First-principles data

Task: estimate the BLYP result for AgTlGeCl6 in P312 (remark: without LO-TO splitting).
Answer: highest zone-center phonon 246 cm-1

Task: estimate the DFT-r2SCAN result for tetragonal AgMg2AlS4 in I-42m.
Answer: formation energy -1.31 eV/atom